Calculated properties

LAK on r2SCAN geometries gives a Zn atom (bonded to 5 O at 1.97 to 2.44 Å) in amorphous Ga-Zn-O with Ga:Zn = 1:5 (defect-free, quenched sample 7) (remark: such values missed their lab check; a learned potential made the glass) a quadrupole coupling C_Q of ⁶⁷Zn of 6.4 MHz.

HSE06 on r2SCAN geometries predicts that a Zn atom (bonded to 4 O; 3.04 Å from the defect) at an O vacancy holding one H (charge +1; as H on metal; the missing O was bonded to 2 In and 1 Zn; nearest metals Zn at 2.0 Å, In at 2.1 Å, In at 2.5 Å, Zn at 2.8 Å and Zn at 3.2 Å) in amorphous In-Zn-O with In:Zn = 1:5 (remark: such values missed their lab check; a learned potential made the glass) has a quadrupole coupling C_Q of ⁶⁷Zn of 8.8 MHz.

LAK on r2SCAN geometries gives a Zn atom (bonded to 4 O; 3.53 Å from the defect) at interstitial H (charge -1; as H on metal; nearest metals Ga at 1.5 Å, Ga at 2.6 Å, Zn at 2.9 Å, Zn at 3.0 Å and Ga at 3.1 Å) in amorphous Ga-Zn-O with Ga:Zn = 1:2 (remark: such values missed their lab check; a learned potential made the glass; usually not the lowest form at this charge; includes a lasting rearrangement of the glass) a quadrupole coupling C_Q of ⁶⁷Zn of 15.7 MHz.